DFT results

optB88-vdW//rev-vdW-DF2 gives the reaction of adsorbed TaHF4 with adsorbed H to form adsorbed TaF4 and adsorbed H2 on the Al-terminated (110) facet of Al3Ta (remark: this method puts whole depositions too far uphill) a reaction energy (each species adsorbed separately) of 0.15 eV.

r2SCAN+rVV10//rev-vdW-DF2 gives CH3N(CH2)NH2* + O* → CH3N(CH)NH2* + OH* on W(110) (remark: not checked against measurements) a reaction energy (each species adsorbed separately) of 0.58 eV.

HSE06-D3(BJ)//r2SCAN+rVV10 predicts that the reaction O-Sn(NMe2)3* → O-SnH(NMe2)2* + MeN=CH2 (β-hydride elimination; following O-H* + Sn(NMe2)4 → O-Sn(NMe2)3* + HNMe2; the grafted Sn is bonded to one O of the surface) on α-cristobalite SiO2(101) with 4.9 single silanols per nm² (1.63 nm² cell) (remark: not checked against measurements; other bonds change too) has a reaction energy (to the separated products) of 1.47 eV, a reaction energy (to the adsorbed products, before desorption) of 0.60 eV and a desorption energy of the gaseous product of 0.88 eV.

optB88-vdW//rev-vdW-DF2 predicts that the reaction MoO(OH)* → MoO2* + H* on Mo(110) (remark: this method puts whole depositions too far uphill) has a reaction energy (each species adsorbed separately) of -0.94 eV.